Computed values

## Mo₃N₂ (101̄1) in R3̄c, t_film = 6.2 Å
HSE06 results
computed band gap Eg: 0.00 eV

## Ba2CaUO6 in P21/c, (010) surface, 12.2 Å film
HSEsol results
ionisation energy: 5.66 eV